- isolated system of one neutral niobium atom and one neutral ruthenium atom, pair energy minus the sum of the isolated-atom energies, lowest state found: scalar-relativistic LDA (remark: not checked against measurements) interaction energy (0.7 Å apart) 870.1 eV, interaction energy (0.8 Å apart) 513.7 eV, interaction energy (0.9 Å apart) 298.3 eV, interaction energy (1 Å apart) 173.2 eV, interaction energy (1.1 Å apart) 100.2 eV, interaction energy (1.2 Å apart) 56.55 eV
- an isolated pair of neutral Re and Pt atoms, lowest electronic state found, relative to the separate atoms: scalar-relativistic LDA (remark: not checked against measurements) interaction energy (1 Å apart) 300.1 eV
- an isolated pair of neutral Li and Al atoms, lowest electronic state found, relative to the separate atoms: scalar-relativistic PBE0 (remark: not checked against measurements) interaction energy (2 Å apart) 0.092 eV, interaction energy (2.2 Å apart) -0.500 eV
- an isolated pair of neutral Te and W atoms, lowest electronic state found, relative to the separate atoms: scalar-relativistic LDA (remark: not checked against measurements) interaction energy (0.9 Å apart) 463.2 eV, interaction energy (1 Å apart) 294.1 eV
- isolated system of one neutral carbon atom and one neutral technetium atom, pair energy minus the sum of the isolated-atom energies, lowest state found: scalar-relativistic Hartree-Fock (remark: not checked against measurements) interaction energy (0.15 Å apart) 8538.1 eV, interaction energy (0.2 Å apart) 5027.5 eV, interaction energy (0.25 Å apart) 3226.3 eV, interaction energy (0.3 Å apart) 2127.4 eV, interaction energy (0.35 Å apart) 1446.6 eV, interaction energy (0.4 Å apart) 1015.4 eV
- isolated system of one neutral zinc atom and one neutral cesium atom, pair energy minus the sum of the isolated-atom energies, lowest state found: scalar-relativistic ωB97M-V (remark: not checked against measurements) interaction energy (2.2 Å apart) 3.420 eV, interaction energy (2.4 Å apart) 2.099 eV, interaction energy (2.6 Å apart) 1.321 eV, interaction energy (2.8 Å apart) 0.879 eV, interaction energy (3 Å apart) 0.497 eV, interaction energy (3.25 Å apart) 0.213 eV
- an isolated pair of neutral S and Ge atoms, lowest electronic state found, relative to the separate atoms: scalar-relativistic CCSD(T) (remark: not checked against measurements) interaction energy (1.8 Å apart) -4.664 eV
- an isolated pair of neutral He and S atoms, lowest electronic state found, relative to the separate atoms: scalar-relativistic Hartree-Fock (remark: not checked against measurements) interaction energy (2 Å apart) 0.708 eV, interaction energy (2.2 Å apart) 0.369 eV, interaction energy (2.4 Å apart) 0.189 eV, interaction energy (2.6 Å apart) 0.095 eV, interaction energy (2.8 Å apart) 0.047 eV
- an isolated pair of neutral Sc and Te atoms, lowest electronic state found, relative to the separate atoms: scalar-relativistic CCSD(T) (remark: not checked against measurements) interaction energy (2.2 Å apart) -2.263 eV
- isolated system of one neutral cesium atom and one neutral bismuth atom, pair energy minus the sum of the isolated-atom energies, lowest state found: scalar-relativistic CCSD(T) (remark: not checked against measurements; lacks spin-orbit coupling, which matters here) interaction energy (1.2 Å apart) 182.2 eV, interaction energy (1.3 Å apart) 125.6 eV, interaction energy (1.4 Å apart) 87.97 eV, interaction energy (1.5 Å apart) 62.17 eV, interaction energy (1.6 Å apart) 44.10 eV, interaction energy (1.8 Å apart) 22.14 eV
- an isolated pair of neutral Si and Lu atoms, lowest electronic state found, relative to the separate atoms: scalar-relativistic ωB97M-V (remark: not checked against measurements) interaction energy (0.25 Å apart) 9385.8 eV, interaction energy (0.3 Å apart) 5939.8 eV, interaction energy (0.35 Å apart) 3953.0 eV, interaction energy (0.4 Å apart) 2743.8 eV, interaction energy (0.45 Å apart) 1958.3 eV, interaction energy (0.5 Å apart) 1418.1 eV
- isolated system of one neutral strontium atom and one neutral molybdenum atom, pair energy minus the sum of the isolated-atom energies, lowest state found: scalar-relativistic r²SCAN (remark: not checked against measurements) interaction energy (0.3 Å apart) 9804.8 eV, interaction energy (0.4 Å apart) 4656.3 eV, interaction energy (0.45 Å apart) 3336.0 eV, interaction energy (0.5 Å apart) 2380.1 eV, interaction energy (0.6 Å apart) 1309.8 eV, interaction energy (0.7 Å apart) 786.1 eV
- isolated system of one neutral rubidium atom and one neutral iodine atom, pair energy minus the sum of the isolated-atom energies, lowest state found: scalar-relativistic MP2 (remark: not checked against measurements) interaction energy (2.6 Å apart) -2.390 eV
- isolated system of one neutral beryllium atom and one neutral indium atom, pair energy minus the sum of the isolated-atom energies, lowest state found: scalar-relativistic PBE0 (remark: not checked against measurements) interaction energy (0.9 Å apart) 62.24 eV, interaction energy (1 Å apart) 40.71 eV, interaction energy (1.1 Å apart) 27.40 eV, interaction energy (1.2 Å apart) 18.81 eV, interaction energy (1.3 Å apart) 13.01 eV, interaction energy (1.4 Å apart) 8.982 eV
- isolated system of two neutral calcium atoms, pair energy minus the sum of the isolated-atom energies, lowest state found: scalar-relativistic ωB97M-V (remark: not checked against measurements) interaction energy (0.2 Å apart) 7785.5 eV, interaction energy (0.25 Å apart) 5004.7 eV, interaction energy (0.3 Å apart) 3305.6 eV, interaction energy (0.35 Å apart) 2268.0 eV, interaction energy (0.4 Å apart) 1614.2 eV, interaction energy (0.45 Å apart) 1179.9 eV
- isolated system of one neutral sulfur atom and one neutral tellurium atom, pair energy minus the sum of the isolated-atom energies, lowest state found: scalar-relativistic LDA (remark: not checked against measurements; the basis may hold a barely bound electron too tightly) interaction energy (0.4 Å apart) 2782.5 eV
- isolated system of one neutral manganese atom and one neutral zinc atom, pair energy minus the sum of the isolated-atom energies, lowest state found: scalar-relativistic r²SCAN (remark: not checked against measurements) interaction energy (0.25 Å apart) 8031.2 eV, interaction energy (0.3 Å apart) 5200.3 eV, interaction energy (0.35 Å apart) 3558.7 eV, interaction energy (0.4 Å apart) 2495.7 eV, interaction energy (0.45 Å apart) 1715.5 eV, interaction energy (0.5 Å apart) 1203.4 eV
- isolated system of one neutral cobalt atom and one neutral ruthenium atom, pair energy minus the sum of the isolated-atom energies, lowest state found: scalar-relativistic Hartree-Fock (remark: not checked against measurements) interaction energy (0.3 Å apart) 7671.3 eV, interaction energy (0.35 Å apart) 5150.7 eV, interaction energy (0.4 Å apart) 3576.5 eV, interaction energy (0.45 Å apart) 2549.9 eV, interaction energy (0.5 Å apart) 1870.9 eV, interaction energy (0.6 Å apart) 1012.0 eV
- isolated system of one neutral neon atom and one neutral ruthenium atom, pair energy minus the sum of the isolated-atom energies, lowest state found: scalar-relativistic ωB97M-V (remark: not checked against measurements) interaction energy (3 Å apart) 0.044 eV
- isolated system of one neutral cobalt atom and one neutral cadmium atom, pair energy minus the sum of the isolated-atom energies, lowest state found: scalar-relativistic r²SCAN (remark: not checked against measurements) interaction energy (0.3 Å apart) 8220.4 eV, interaction energy (0.35 Å apart) 5532.7 eV, interaction energy (0.4 Å apart) 3848.2 eV, interaction energy (0.45 Å apart) 2771.0 eV, interaction energy (0.5 Å apart) 2024.5 eV, interaction energy (0.6 Å apart) 1064.0 eV
- isolated system of one neutral potassium atom and one neutral arsenic atom, pair energy minus the sum of the isolated-atom energies, lowest state found: scalar-relativistic Hartree-Fock (remark: not checked against measurements) interaction energy (1.1 Å apart) 79.43 eV, interaction energy (1.2 Å apart) 53.61 eV, interaction energy (1.3 Å apart) 36.57 eV, interaction energy (1.4 Å apart) 25.38 eV, interaction energy (1.5 Å apart) 18.02 eV, interaction energy (1.6 Å apart) 13.11 eV
- isolated system of one neutral arsenic atom and one neutral zirconium atom, pair energy minus the sum of the isolated-atom energies, lowest state found: scalar-relativistic LDA (remark: not checked against measurements) interaction energy (1.3 Å apart) 41.78 eV, interaction energy (1.4 Å apart) 26.64 eV, interaction energy (1.5 Å apart) 15.91 eV, interaction energy (1.6 Å apart) 8.527 eV, interaction energy (1.8 Å apart) -0.096 eV, interaction energy (2 Å apart) -3.813 eV
- isolated system of one neutral lithium atom and one neutral ruthenium atom, pair energy minus the sum of the isolated-atom energies, lowest state found: scalar-relativistic LDA (remark: not checked against measurements) interaction energy (0.35 Å apart) 799.7 eV, interaction energy (0.4 Å apart) 562.9 eV, interaction energy (0.45 Å apart) 403.4 eV, interaction energy (0.5 Å apart) 294.6 eV, interaction energy (0.6 Å apart) 165.6 eV, interaction energy (0.7 Å apart) 97.86 eV
- isolated system of one neutral chromium atom and one neutral palladium atom, pair energy minus the sum of the isolated-atom energies, lowest state found: scalar-relativistic CCSD(T) (remark: not checked against measurements) interaction energy (0.7 Å apart) 549.6 eV, interaction energy (0.8 Å apart) 314.6 eV, interaction energy (0.9 Å apart) 187.7 eV, interaction energy (1 Å apart) 114.9 eV, interaction energy (1.1 Å apart) 71.17 eV, interaction energy (1.2 Å apart) 43.66 eV
- isolated system of one neutral cobalt atom and one neutral gold atom, pair energy minus the sum of the isolated-atom energies, lowest state found: scalar-relativistic CCSD(T) (remark: not checked against measurements) interaction energy (1.4 Å apart) 26.74 eV, interaction energy (2.2 Å apart) -1.454 eV
- an isolated pair of neutral S and Sc atoms, lowest electronic state found, relative to the separate atoms: scalar-relativistic Hartree-Fock (remark: not checked against measurements) interaction energy (0.45 Å apart) 1023.3 eV, interaction energy (0.5 Å apart) 770.6 eV, interaction energy (0.6 Å apart) 469.0 eV, interaction energy (0.7 Å apart) 304.8 eV, interaction energy (0.8 Å apart) 198.6 eV, interaction energy (0.9 Å apart) 126.2 eV
- isolated system of one neutral vanadium atom and one neutral zirconium atom, pair energy minus the sum of the isolated-atom energies, lowest state found: scalar-relativistic ωB97M-V (remark: not checked against measurements) interaction energy (1.2 Å apart) 38.77 eV, interaction energy (1.3 Å apart) 22.37 eV, interaction energy (1.4 Å apart) 12.20 eV, interaction energy (1.5 Å apart) 6.105 eV, interaction energy (1.6 Å apart) 2.321 eV, interaction energy (1.8 Å apart) -0.700 eV
- isolated system of one neutral strontium atom and one neutral barium atom, pair energy minus the sum of the isolated-atom energies, lowest state found: scalar-relativistic r²SCAN (remark: not checked against measurements) interaction energy (3.75 Å apart) -0.134 eV
- isolated system of two neutral bromine atoms, pair energy minus the sum of the isolated-atom energies, lowest state found: scalar-relativistic MP2 (remark: not checked against measurements) interaction energy (1.2 Å apart) 66.47 eV, interaction energy (1.3 Å apart) 42.88 eV, interaction energy (1.4 Å apart) 26.95 eV, interaction energy (1.5 Å apart) 16.29 eV, interaction energy (1.6 Å apart) 9.216 eV, interaction energy (1.8 Å apart) 1.604 eV
- isolated system of one neutral beryllium atom and one neutral tellurium atom, pair energy minus the sum of the isolated-atom energies, lowest state found: scalar-relativistic MP2 (remark: not checked against measurements) interaction energy (0.4 Å apart) 850.8 eV, interaction energy (0.45 Å apart) 634.0 eV, interaction energy (0.5 Å apart) 481.4 eV, interaction energy (0.6 Å apart) 282.5 eV, interaction energy (0.7 Å apart) 169.1 eV, interaction energy (0.8 Å apart) 104.6 eV
- isolated system of one neutral iron atom and one neutral antimony atom, pair energy minus the sum of the isolated-atom energies, lowest state found: scalar-relativistic CCSD(T) (remark: not checked against measurements) interaction energy (1.6 Å apart) 11.38 eV, interaction energy (1.8 Å apart) 3.872 eV, interaction energy (2 Å apart) 0.653 eV, interaction energy (2.2 Å apart) -0.662 eV
- isolated system of one neutral selenium atom and one neutral zirconium atom, pair energy minus the sum of the isolated-atom energies, lowest state found: scalar-relativistic LDA (remark: not checked against measurements) interaction energy (0.3 Å apart) 8601.5 eV, interaction energy (0.35 Å apart) 5787.7 eV, interaction energy (0.4 Å apart) 4002.8 eV, interaction energy (0.45 Å apart) 2883.7 eV, interaction energy (0.5 Å apart) 2135.4 eV, interaction energy (0.6 Å apart) 1132.9 eV